Simulation summary

r²SCAN+D4 run on As2 Se1 Te2 [R3̄m, no. 166] finished: volume = 26.8 Å³ per atom
r²SCAN+rVV10 run on F6 K1 Na1 Si1 [Pnma, no. 62] finished: computed band gap = 8.27 eV
DFT-r2SCAN run on Pd4Si [Cmmm] (remark: −1.06 eV and −0.79 eV on other faces) finished: adsorption energy of H less that of O by r2SCAN = -1.72 eV
r²SCAN+rVV10 run on (101) Se3 Ti1 surface [P2₁/m, no. 11] finished: surface energy = 0.33 J/m²
the study of doping limits (r²SCAN, against HSE06's band edges) run on Zn2SnO4 [P4322] finished: p-type doping limit above the valence-band top = 1.63 eV, n-type doping limit below the conduction-band bottom = -0.68 eV, lower doping limit = -0.68 eV
DFT-r2SCAN run on hexagonal YGaO₃ [P6₃cm, no. 185] finished: flatness of the equilibrium shape = 1, mean surface energy of the equilibrium shape = 1.12 J/m²
DFT-r2SCAN run on Mo1 Ru3 [P6₃/mmc, no. 194] finished: mean energy of a set of vacancies = 2.84 eV
DFT-r2SCAN run on Mg3 O6 W1 [P2₁/c, no. 14] finished: depth of the self-trapped electron's level = 1.67 eV, electron self-trapping energy = 0.64 eV, self-trapping energy of an electron on a metal or metalloid = 0.64 eV
DFT-r2SCAN run on (221) C7 Pt1 Si4 V20 surface [Cmm2, no. 35] finished: surface energy = 2.61 J/m²
the study of adsorption in HSE06+D4 (starting from r²SCAN+rVV10's structures) run on (001) C2 N2 surface [Pbca, no. 61] finished: adsorption energy of CO by HSE06+D4 = -0.11 eV
DFT-r2SCAN run on (011) Ba4 Cl5 Sb1 surface [Pmn2₁, no. 31] finished: surface energy = 0.27 J/m²
DFT-r2SCAN run on Al2 Mn1 [P4/mmm, no. 123] finished: mean energy of a set of vacancies = 2.10 eV
DFT-r2SCAN run on Ca6 F1 N1 Sn2 [Fm3̄m, no. 225] finished: volume = 23.4 Å³ per atom
HSEsol run on Pb7Sn24BTe32 [R3m] finished: energy of formation = -0.26 eV per atom
a hydrogen-like model (on r²SCAN's band mass) run on Cu2 Hg1 S1 Se3 Sn1 [Cm, no. 8], Alᵢ (remark: a hydrogen-like estimate) finished: defect's donor level, below the conduction-band bottom = 0.01 eV, defect's deepest level, from the nearer band edge = 0.05 eV
DFT-r2SCAN run on Hf2 Si2 Tc1 [P4/mbm, no. 127] finished: volume = 16.3 Å³ per atom